Computed values

crystal; space group; method; result
Sc₂PtZn; Fm3̄m; DFT-PBEsol; "a-axis lattice constant 6.544 Å; mass density 8.304 g/cm^3; mean distance to the closest neighbouring atom 2.834 Å; minimum distance between any two atoms 2.834 Å"
TiV₇Al₄C₄; Pm; DFT (r2SCAN); "a-axis lattice constant 5.021 Å; b lattice parameter 2.901 Å; c-axis length 13.21 Å; β (conventional cell) 90.01 °"